compound; space group; case; functional; remark; result
RhAl; Pm-3m; calcium impurity atoms dissolved, chemical potentials bounded by the elemental phases or spontaneous vacancy formation, competing compounds not considered; r²SCAN; "this method missed its lab check; may not be converged with the cell's size; this route is in doubt"; "equilibrium activation energy of diffusion by Rh vacancies, from its most stable site (Rh-rich) 9.28 eV; equilibrium activation energy of diffusion by Rh vacancies, from its most stable site (Al-rich) 3.93 eV"
OH- and H-passivated Si(100)-2×1 with one of each per dimer, lined up on opposite sides of the dimer row; -; "reaction O-H* + O-Zr(C5H5)(NMe2)2* → (O)2Zr(C5H5)(NMe2)* + HNMe2 (later ligand exchange; following O-H* + ZrCp(NMe2)3 → O-Zr(C5H5)(NMe2)2* + HNMe2; the grafted Zr is bonded to one O of the surface), periodic cell with a 1.18 nm² cross section"; HSE06-D3(BJ)//r2SCAN+rVV10; its k-points omit Γ, so the gap may be too wide; "theoretical gap of the thin slab with its surface states (before the step) 1.98 eV; highest occupied level of the slab (before the step, relative to vacuum) -4.70 eV; lowest unoccupied level of the slab (before the step, relative to vacuum) -2.72 eV; theoretical gap of the thin slab with its surface states (at the transition state) 1.92 eV"
water-induced Si–Br bond scission in the Si(SiH3)3–Br cluster model of post-halogen-etch Si in aqueous media; -; +2 explicit H2O, pure H2O, associative; PBE0-D3(BJ)/SMD//B3LYP-D4; this method missed its lab check; "Gibbs energy of the reactant complex relative to the separated reactants (25 °C) 24.7 kJ/mol; Gibbs energy of the intermediate relative to the separated reactants (adduct, 25 °C) 15.6 kJ/mol; Gibbs energy of the second transition state relative to the separated reactants (Si-Br breaks and H transfer, 25 °C) 19.1 kJ/mol; Gibbs energy of the product complex relative to the separated reactants (25 °C) 9.2 kJ/mol"
a Si dangling bond (backed by three Si) near the interface of HfO2 on Si(001); -; 0.7 Å into the Si from interface 2, the lower (001) face of Si against HfO2, total charge 0, reaction: Si-Cl + H2O → Si-OH + HCl; r2SCAN+rVV10; "one path at one site in one model; an end point may not be fully relaxed; the climb out of an intermediate well exceeds this barrier; more than one step, with one saddle converged; not checked against measurements"; forward barrier 0.92 eV
hydroxylated monoclinic HfO2(-111) surface (2.3 terminal OH/nm², 2.3 bridging OH/nm²); -; "Ge atom (in Cl3Ge; bonded to 3 Cl, and to 3 O of the surface) of reacted GeCl4 (split into Cl3Ge (on Hf and O) and Cl (on Hf)), 0.76 nm⁻² coverage"; PBEsol ΔSCF on r2SCAN+rVV10 geometries; "not checked against measurements; a 3p hole stands in for the 3d one; other products may be lower"; core-level Ge 3d5/2 binding-energy shift (relative to Ge bonded to 4 Cl in gaseous GeCl4) -2.62 eV
amorphous InGaZnO_x (In/Ga/Zn molar ratio 1/4/1); -; "Zn atom (bonded to 4 O; 3.65 Å from the defect) at an O vacancy with one H 3.1 Å away (charge -1; as H on metal; the missing O was bonded to 3 Ga; the metals nearest to the vacant site are Ga at 1.6 Å, Ga at 2.3 Å, Ga at 2.6 Å, Ga at 3.0 Å and Zn at 3.2 Å)"; HSE06 on r2SCAN geometries; "such values missed their lab check; a learned potential made the glass; it may ionize in a larger cell; metals trap two of the electrons, and in HSE06 such forms are almost never as stable as charge +1; includes a lasting rearrangement of the glass"; quadrupole coupling C_Q of ⁶⁷Zn -11.2 MHz
the reaction CH3N(CH2)CH2CH2N* → CH2N(CH2)CH2CH2N* + H* on Co/Si-terminated CoSi2(110); -; -; harmonic transition-state theory on r2SCAN+rVV10//rev-vdW-DF2; the same calculation in rev-vdW-DF2 missed its lab check on barriers; "log10 of the forward rate constant in s⁻¹ (200 °C) 2.7; log10 of the forward rate constant in s⁻¹ (300 °C) 4.5; log10 of the forward rate constant in s⁻¹ (400 °C) 5.7; log10 of the backward rate constant in s⁻¹ (300 °C, per site at unit coverages) 5.4"
α-Al2O3; R-3c; Pd migration by the interstitial mechanism, path: the lowest for long-range travel, charge +2; r²SCAN; "a change of spin could lower the barrier; the supercell may bias an open shell's anisotropy; not checked against measurements"; "lowest principal value of the saddle's elastic dipole less the ground state's orientation average (positive if it expands the crystal) -3.4 eV; middle principal value of the saddle's elastic dipole less the ground state's orientation average (positive if it expands the crystal) 8.2 eV; highest principal value of the saddle's elastic dipole less the ground state's orientation average (positive if it expands the crystal) 15.3 eV"